First-principles data

[HSE06] (111)-oriented cubic dinickel boride surface in Fm-3m, t_film = 8.3 Å (remark: doubtful: it includes the strain energy of another functional's geometry): surface energy = 1.70 J/m2
[r2SCAN] (100)-oriented tetragonal MnNi2Cu surface in I4/mmm, t_film = 5.4 Å: surface energy = 2.10 J/m2
[PET-OMat-S (machine-learned potential)] VMo in Pmmn, (100) surface, 9.2 Å film: surface energy = 2.97 J/m2
[r²SCAN+D3(BJ)] Ca2ZnGa6 in C2/m, (110) surface, 15.1 Å film (remark: doubtful: it includes the strain energy of another functional's geometry): surface energy = 1.05 J/m2
[mBEEF] TiSiNbGe3 in C2, (100) surface, 4.3 Å film (remark: doubtful: it includes the strain energy of another functional's geometry): surface energy = 1.24 J/m2
[BEEF-vdW] (10-10)-oriented hexagonal Au7Cu2 surface in P-62m, t_film = 6.7 Å (remark: doubtful: it includes the strain energy of another functional's geometry): surface energy = 0.92 J/m2
[r2SCAN] ThNiPb in F-43m, (110) surface, 7.0 Å film: surface energy = 1.37 J/m2
[r2SCAN] YTaO4 in Pmn21, (100) surface, 5.3 Å film: surface energy = 1.16 J/m2
[PET-OMAD-S (machine-learned potential)] (100)-oriented tetragonal LaRhPdP2 surface in P4/nmm, t_film = 6.3 Å: surface energy = 1.10 J/m2
[PET-OMAD-S (machine-learned potential)] (010)-oriented orthorhombic MgInBr3 surface in Pnma, t_film = 7.8 Å: surface energy = 0.20 J/m2
[LDA] (100)-oriented orthorhombic ScZr2Co surface in Pnma, t_film = 6.2 Å (remark: doubtful: it includes the strain energy of another functional's geometry): surface energy = 2.04 J/m2
[r²SCAN+D3(BJ)+SOC] (111)-oriented L12 Pt3In surface in Pm-3m, t_film = 9.2 Å: surface energy = 1.91 J/m2
[optB88-vdW] (100)-oriented tetragonal TaFe2Pt surface in I-4m2, t_film = 3.7 Å (remark: doubtful: it includes the strain energy of another functional's geometry): surface energy = 2.86 J/m2
[HSE06] NbMo8 in I4/mmm, (110) surface, 20.0 Å film (remark: doubtful: it includes the strain energy of another functional's geometry): surface energy = 3.31 J/m2
[HSEsol] (001)-oriented orthorhombic Au6CuAl2 surface in Fmmm, t_film = 12.4 Å (remark: doubtful: it includes the strain energy of another functional's geometry): surface energy = 1.24 J/m2
[PBEsol] Ca2AsI in R-3m, (11-20) surface, 6.5 Å film: surface energy = 0.77 J/m2